reaction RhCp(CO)2* → RhCp(CO)* + CO* on Rh(211)
functional: harmonic transition-state theory on r²SCAN+rVV10//rev-vdW-DF2
remark: the same calculation in rev-vdW-DF2 missed its lab check on barriers; a bond is so stretched that an adsorbate may be little more than its pieces; the path may not begin at the reactant's pose; it probably has a faster way to split; the slab's lower magnetic state isn't used
base-10 logarithm of the forward reaction rate constant in s⁻¹ at 200 °C: 11.1
base-10 logarithm of the forward reaction rate constant in s⁻¹ at 300 °C: 11.4
base-10 logarithm of the forward reaction rate constant in s⁻¹ at 400 °C: 11.7

reaction Ir(CH2CHCHCH2)(Cp)* → Ir(CH2CHCHCH2)* + (Cp)* on Ir(211) precovered with 1.6 (Cp) per nm², slab area 1.82 × 10⁻¹⁴ cm² per cell
functional: harmonic transition-state theory on RPBE//rev-vdW-DF2
remark: the barrier may be too high, as the path starts above the reactants' lowest state; DFT didn't follow the whole path; may be too fast, as any rise to the separated fragments isn't counted
base-10 logarithm of the forward reaction rate constant in s⁻¹ at 200 °C: -14.0
base-10 logarithm of the forward reaction rate constant in s⁻¹ at 300 °C: -9.5
base-10 logarithm of the forward reaction rate constant in s⁻¹ at 400 °C: -6.3
log10 of the reactive sticking coefficient at 300 °C, neglecting site blocking by the layer: -15.0

the reaction HI* → H* + I* on Mo(110) precovered with 4.5 N(CH3)2 per nm², 1.12 nm² cell
functional: harmonic transition-state theory on r²SCAN+rVV10//rev-vdW-DF2
remark: the same calculation in rev-vdW-DF2 missed its lab check on clean surfaces' barriers; the layer rearranges into a higher form than its reference, and a lower one may exist; the saddle is mainly another motion than the bond's breaking
base-10 logarithm of the forward reaction rate constant in s⁻¹ at 200 °C: 10.0
base-10 logarithm of the forward reaction rate constant in s⁻¹ at 300 °C: 10.5
base-10 logarithm of the forward reaction rate constant in s⁻¹ at 400 °C: 10.9
log₁₀(k_−1/s⁻¹), reverse step, per site with θ = 1 for each reacting adsorbate, T = 300 °C: -11.4

RuCl₄* dissociation to RuCl₃* + Cl* on CH₃/Ru(0001) with 5.9 CH₃ species/nm², slab area 1.02 × 10⁻¹⁴ cm² per cell
functional: harmonic transition-state theory on RPBE//rev-vdW-DF2
remark: the saddle has no imaginary mode on a rigid slab; the layer rearranges into a higher form than its reference, and a lower one may exist; may be too fast, as any rise to the separated fragments isn't counted
base-10 logarithm of the forward reaction rate constant in s⁻¹ at 200 °C: 10.1
base-10 logarithm of the forward reaction rate constant in s⁻¹ at 300 °C: 10.6
base-10 logarithm of the forward reaction rate constant in s⁻¹ at 400 °C: 10.9
log10 of the reactive sticking coefficient at 300 °C, neglecting site blocking by the layer: 0.0

surface reaction SiHCl_ads → SiH_ads + Cl_ads on CoSi₂(110), Co/Si termination
functional: harmonic transition-state theory on rev-vdW-DF2
remark: this method missed its lab check on barriers
base-10 logarithm of the forward reaction rate constant in s⁻¹ at 200 °C: 9.8
base-10 logarithm of the forward reaction rate constant in s⁻¹ at 300 °C: 10.3
base-10 logarithm of the forward reaction rate constant in s⁻¹ at 400 °C: 10.6
log₁₀(k_−1/s⁻¹), reverse step, per site with θ = 1 for each reacting adsorbate, T = 300 °C: 7.1